formula, case, functional, remark, result
reaction Ti(N(CH3)2)2* → Ti(CH3NCH2)(N(CH3)2)* + H* on Al-terminated γ-TiAl(110), -, optB88-vdW//rev-vdW-DF2, "the same calculation in rev-vdW-DF2 missed its lab check; the barrier may be too low, as DFT didn't follow the whole path", activation energy from the adsorbed reactant 0.55 eV
scission of SiClF2* into SiF2* and Cl* on the (011) face of PtSi terminated by Si (axes b < a < c), -, RPBE//rev-vdW-DF2, -, activation energy from the adsorbed reactant 0.67 eV
reaction Mo(PhEt)2* → Mo(PhEt)* + PhEt* on Mo(110), PhEt: ethylbenzene, rev-vdW-DF2, "this method missed its lab check; the path may rise further; only an estimate, as no saddle converged", "activation energy from the adsorbed reactant 1.08 eV; transition-state level on the energy profile, with the gas-phase reactant as zero -1.12 eV"
"loss of a C atom from CH2CH(C)C(CCH)CHC* to the Ru(10-15) surface, leaving CH2CHC(CCH)CHC* + C*", -, r²SCAN+rVV10//rev-vdW-DF2, the same calculation in rev-vdW-DF2 missed its lab check, activation energy from the adsorbed reactant 0.65 eV
SiBrN(CH3)2(ads) → N(CH3)2(ads) + SiBr(ads) on Si-terminated t-MoSi2(112), -, r²SCAN+rVV10//rev-vdW-DF2, the same calculation in rev-vdW-DF2 missed its lab check, activation energy from the adsorbed reactant 0.13 eV
reaction Rh(hfac)(CO)2* → Rh(hfac)(CO)* + CO* on Rh(211), hfac: hexafluoroacetylacetonate, optB88-vdW//rev-vdW-DF2, the same calculation in rev-vdW-DF2 missed its lab check, "activation energy from the adsorbed reactant 0.19 eV; transition-state level on the energy profile, with the gas-phase reactant as zero -3.74 eV"
TaNF2* dissociation into TaF2* and N* on the N-terminated ε-TaN(10-11) surface, -, r²SCAN+rVV10//rev-vdW-DF2, the same calculation in rev-vdW-DF2 missed its lab check; the saddle has no imaginary mode on a rigid slab, activation energy from the adsorbed reactant 1.52 eV
the reaction Ir(MeCp)(chd)* → Ir(cyclo[CH2CHCHCHCHCH])(MeCp)* + H* on Ir(111) precovered with 5.0 O per nm², "1.61 nm² cell, chd: 1,3-cyclohexadiene", rev-vdW-DF2, this method missed its lab check on clean surfaces' barriers, "activation energy from the adsorbed reactant 0.39 eV; TS energy shift, covered minus clean surface, gas-referenced -0.30 eV"